First-principles data

We ran revPBE on Ba2InNbO6 [P4/mmm] (biaxially strained by +1% in the (001) plane) (remark: doubtful) and found that its hole effective mass (harmonic mean over directions) is 0.677 m₀.
We ran rSCAN on GeSiO4 [C2] (-0.5% [001] uniaxial strain) (remark: doubtful) and found that its hole effective mass (harmonic mean over directions) is 4.375 m₀.
We ran LAK on a two-dimensional structure of AgInI2 (uniaxially strained by +1.6% along a shortest lattice vector) (remark: doubtful) and found that its hole effective mass (harmonic mean over directions) is 0.904 m₀.
When wurtzite CdS [P6_3mc] (+6.75% [11-20]/[0001] shear strain) is calculated with r2SCAN, the hole effective mass (harmonic mean over directions) is 0.414 m₀, the strain energy per atom is 5.320 meV per atom and the shear stress σ_s is 0.995 GPa. As measured, unstrained CdS (P63mc) has a hole mass of 0.8 m_e (density-of-states).
When LaNbO4 [P-4m2] (constrained to the YNbO4 lattice) is calculated with PBE, the hole effective mass (harmonic mean over directions) is 1.353 m₀.
When TiSi3O8 [P3m1] ((10-10) in-plane biaxial strain of +4.5%, no out-of-plane cell relaxation) is calculated with r2SCAN, the hole effective mass (harmonic mean over directions) is 1.531 m₀ and the mean in-plane stress σ_∥ (positive = tensile) is 11.83 GPa.
We ran PBEsol on In2GeHfO7 [Cm] (biaxially strained by -3% in the (001) plane) (remark: doubtful) and found that its hole effective mass (harmonic mean over directions) is 3.295 m₀.
When Pb2BiTaO6 [Amm2] is calculated with PBE, the hole effective mass (harmonic mean over directions) is 0.586 m₀.
When PbTiO3 [Pm-3m] (constrained to the PbZrO3 lattice) is calculated with TASK (remark: doubtful), the hole effective mass (harmonic mean over directions) is 1.759 m₀.
We ran PBE on InAl7N8 [P3m1] (constrained to the GaAl7N8 lattice) and found that its hole effective mass (harmonic mean over directions) is 0.847 m₀.
When LiAgH2O2 [Pma2] (under an applied pressure of 6 GPa) is calculated with PW91 (remark: doubtful), the hole effective mass (harmonic mean over directions) is 1.036 m₀.
When anatase TiO2 [I4_1/amd] (biaxially strained by +1.6% in the (100) plane) is calculated with PBE, the hole effective mass (harmonic mean over directions) is 1.526 m₀, the strain energy per atom is 4.352 meV per atom and the mean in-plane stress σ_∥ (positive = tensile) is 3.841 GPa. When unstrained TiO2 (anatase, I41/amd) is measured, the hole mass is 0.8 m_e.
When MgZnSnO4 [Imma] is calculated with PBEsol (remark: doubtful), the hole effective mass (harmonic mean over directions) is 1.548 m₀.
We ran SCAN on Al4P2AsSb [Cm] and found that its hole effective mass (harmonic mean over directions) is 0.266 m₀.
We ran PBE on Ag4SSe [Amm2] and found that its hole effective mass (harmonic mean over directions) is 0.396 m₀, its Voigt–Reuss–Hill shear modulus is 7.81 GPa, its isotropic Young's modulus in the Voigt–Reuss–Hill (VRH) scheme is 21.17 GPa, its isotropic Poisson ratio (VRH) is 0.356 and its v_L (polycrystal) is 2.345 km/s.
We ran r2SCAN on Mg2ZrTiO6 [I4/m] (remark: doubtful) and found that its hole effective mass (harmonic mean over directions) is 0.862 m₀.
We ran TPSS on K3Mo2O7Br [P6_3/mmc] and found that its hole effective mass (harmonic mean over directions) is 7.253 m₀.
We ran WC on InScN2 [P3m1] (remark: doubtful) and found that its hole effective mass (harmonic mean over directions) is 0.567 m₀.
We ran LDA on W4Se7Te [Cm] (biaxially strained by +1.2% in the (100) plane) and found that its hole effective mass (harmonic mean over directions) is 0.843 m₀.
When MgZn6O7 [R3m] (biaxially strained by +1% in the (0001) plane) is calculated with PBEsol+D3(BJ), the hole effective mass (harmonic mean over directions) is 0.572 m₀.
We ran PBEsol on La3ScO6 [Cm] (constrained to the La3YO6 lattice) (remark: doubtful) and found that its hole effective mass (harmonic mean over directions) is 3.284 m₀.
We ran PBE on Li2NbBiO6 [R3] (biaxially strained by -1% in the (0001) plane) and found that its hole effective mass (harmonic mean over directions) is 1.987 m₀.
We ran RPBE on GaLuO3 [Imm2] (remark: doubtful) and found that its hole effective mass (harmonic mean over directions) is 1.408 m₀.
We ran rVV10 on cubic KTaO3 ([111] axis strained by -4.5%, remaining dimensions unchanged) (remark: doubtful) and found that its hole effective mass (harmonic mean over directions) is 1.484 m₀.
When PbSnO3 [P4mm] is calculated with rev-vdW-DF2 (remark: doubtful), the hole effective mass (harmonic mean over directions) is 1.722 m₀.
When MgZnSSe [Pmm2] is calculated with PBE, the hole effective mass (harmonic mean over directions) is 0.442 m₀.
We ran LDA on quartz-type GaAsO4 (biaxially strained by +1.5% in the (11-20) plane) (remark: doubtful) and found that its hole effective mass (harmonic mean over directions) is 3.430 m₀.
We ran r2SCAN on BaSrTi2O6 [Fm-3m] (remark: doubtful) and found that its hole effective mass (harmonic mean over directions) is 1.151 m₀.
We ran PBEsol on Mg6SeTe5 [Cmmm] and found that its hole effective mass (harmonic mean over directions) is 0.313 m₀.
We ran r2SCAN on LiBiO3 [R-3] and found that its hole effective mass (harmonic mean over directions) is 2.804 m₀.
We ran PBEsol on gamma-TaNO (+1.6% [100] uniaxial strain) and found that its hole effective mass (harmonic mean over directions) is 1.097 m₀, its strain energy per atom is 2.564 meV per atom and its axial stress under uniaxial loading (tensile positive) is 3.949 GPa.
When PbNb2O6 [R3] (biaxially strained by -0.5% in the (0001) plane) is calculated with PBEsol, the hole effective mass (harmonic mean over directions) is 2.197 m₀.